Computed values

Crystal  Symmetry  System  Theory  Remark  Highest zone-center phonon [cm⁻¹]
BaGa$_2$Pt$_2$  I4/mmm, no. 139  -  GGA-PBEsol  without LO-TO splitting  184
Ti2PtS4Se2  P3m1  -  HSE06+D3(BJ)  without LO-TO splitting  402
Nb3B4  Immm  +1.5% shear strain between [010] and [001]  r²SCAN  without LO-TO splitting  747
BaCu$_2$P$_4$  I4/mmm, no. 139  -  BEEF-vdW  without LO-TO splitting  452
L10 AuCu  P4/mmm, no. 123  -2.4% axial strain in the [001] direction  HSE  without LO-TO splitting  189
Ca$_3$OZn  Pm-3m, no. 221  -  GGA-PBEsol  without LO-TO splitting  277
ZnAgIn  P4/nmm  -  PET-OMat-S (machine-learned potential)  without LO-TO splitting  165
AlAu$_2$InZn  P3m1, no. 156  -  HSE  without LO-TO splitting  262
Hf$_2$PTe$_2$  R-3m, no. 166  cell parameters taken from Hf$_2$PSe$_2$  rVV10  without LO-TO splitting  363
Ta2AlC MAX phase  P63/mmc  +1.2% biaxial strain in the (10-10) plane  GGA-PBEsol  without LO-TO splitting  684
GeLiNO  R3m, no. 160  -  GGA-PBEsol  without LO-TO splitting  779
Ga3AlPAs3  P3m1  -2% biaxial strain in the (0001) plane  GFN1-xTB (tight binding)  without LO-TO splitting  351